MnCo2CuInSi (space group P4mm) by r2SCAN meta-GGA -> largest atomic magnetic moment 3.49 Bohr magnetons, magnetisation μ0M 0.00 T, unsigned degree of spin polarisation at EF 0.00 %, E(lowest non-FM order) − E(FM) -12 meV per magnetic atom
LiCo(PO₄)(OH) (space group P-1) by r2SCAN+U -> density 3.72 g/cc, signed distance to the hull of all other phases (positive above) 3 meV per atom